Simulation summary

1. Rb2SnAs2 (space group Ibam), tellurium dopant on an arsenic site (TeAs), on 1 of 12 sublattice sites: r2SCAN+D3(BJ)-ATM total spin moment per cell 1 Bohr magnetons, maximum spin magnetic moment on a single atom 0.141 Bohr magnetons
2. WMo3 (space group Fm-3m), Fe substituting for Mo (next to 4 Mo and 4 W), 16.7% Fe: optPBE-vdW (remark: doubtful: the moment doesn't fit the electron count, so bands are partly filled on this k-mesh) total spin moment per cell 1.808 Bohr magnetons, maximum spin magnetic moment on a single atom 1.935 Bohr magnetons
3. ilmenite-type zinc tin trioxide (space group R-3), vanadium dopant on a zinc site, 25% V substitution: DD-RSH-CAM total spin moment per cell 3 Bohr magnetons, maximum spin magnetic moment on a single atom 2.707 Bohr magnetons
4. NaInGe2O6 (space group C2/c), N substituting for O (2-fold site), 1 in 24: DFT-LDA total spin moment per cell 1 Bohr magnetons, maximum spin magnetic moment on a single atom 0.865 Bohr magnetons
5. BiB2O4F (space group P32), Ge substituting for B (next to 1 F and 3 O), 1 in 6: GGA-PBEsol (remark: doubtful: the cell isn't fully relaxed) total spin moment per cell 1 Bohr magnetons, maximum spin magnetic moment on a single atom 0.143 Bohr magnetons
6. CsCuBr3 (cesium tribromocuprate(II)) (space group C2221), neutral copper vacancy (VCu), supercell of 40 atoms: GGA-PBEsol (remark: doubtful) total spin moment per cell 0.365 Bohr magnetons, maximum spin magnetic moment on a single atom 0.319 Bohr magnetons
7. MgSnN2 (space group Pna21), V substituting for Sn, 1 in 8: PBEsol+SOC total spin moment per cell 0.925 Bohr magnetons, maximum spin magnetic moment on a single atom 0.720 Bohr magnetons, magnitude of the largest atomic orbital magnetic moment 0.015 Bohr magnetons
8. CdPo (cadmium polonide) (space group F-43m), neutral cadmium on the polonium site (CdPo), supercell of 32 atoms: r2SCAN+rVV10 (remark: doubtful: the moment doesn't fit the electron count, so bands are partly filled on this k-mesh) total spin moment per cell 0.593 Bohr magnetons, maximum spin magnetic moment on a single atom 0.061 Bohr magnetons
9. ilmenite-type calcium metastannate, gallium dopant on a tin site (GaSn), 25% Ga substitution: SCAN+rVV10 total spin moment per cell 0.999 Bohr magnetons, maximum spin magnetic moment on a single atom 0.161 Bohr magnetons
10. YAlGeO5 (space group Pbam), F substituting for O (next to 2 Ge), 1 in 20: r²SCAN total spin moment per cell 1 Bohr magnetons, maximum spin magnetic moment on a single atom 0.127 Bohr magnetons
11. Ga5Al3P3As5 (space group P3m1), neutral Ga interstitial, 48-atom cell: r²SCAN (remark: doubtful) total spin moment per cell 0.370 Bohr magnetons, maximum spin magnetic moment on a single atom 0.029 Bohr magnetons
12. US2O9 (space group P-1), neutral copper at an interstitial site (Cu_{i}), supercell of 24 atoms: SCAN+rVV10 total spin moment per cell 1 Bohr magnetons, maximum spin magnetic moment on a single atom 0.552 Bohr magnetons
13. Cd5STe4 (space group Cm), neutral cadmium vacancy (VCd) (site 3 of 5), supercell of 30 atoms: DFT-LDA (remark: doubtful) total spin moment per cell 0.118 Bohr magnetons, maximum spin magnetic moment on a single atom 0.034 Bohr magnetons
14. CrSbS3 (chromium antimony trisulfide) (space group Pnma), bromine dopant on a sulfur site (BrS) (next to 2 Cr and 1 Sb), on 1 of 24 sublattice sites: r2SCAN+rVV10 (remark: doubtful: the moment doesn't fit the electron count, so bands are partly filled on this k-mesh) total spin moment per cell 24.55 Bohr magnetons, maximum spin magnetic moment on a single atom 2.948 Bohr magnetons
15. SrRuTeO6 (space group P312), neutral tellurium interstitial (Te_{i}), supercell of 27 atoms: r2SCAN+D3(BJ) total spin moment per cell 4 Bohr magnetons, maximum spin magnetic moment on a single atom 1.233 Bohr magnetons
16. TiMnCoGe (space group F-43m), gallium dopant on a germanium site (GaGe), on 1 of 8 sublattice sites: r²SCAN (remark: doubtful: two programs disagree under PBEsol) total spin moment per cell 0.396 Bohr magnetons